O vacancy near the a-Al2O3/SnO(001) interface, 4.9 Å into the amorphous Al2O3 from interface 2, at a site bonded to 3 Al / TASK (remark: one site in one model; shallow levels aren't counted) / stable charge across the gap of SnO 0.00 e